Computed values

Task: estimate the r2SCAN result for Fe14Ru4IrGa4Te4 in P4/mmm, #123.
Answer: theoretical band gap Eg 0.00 eV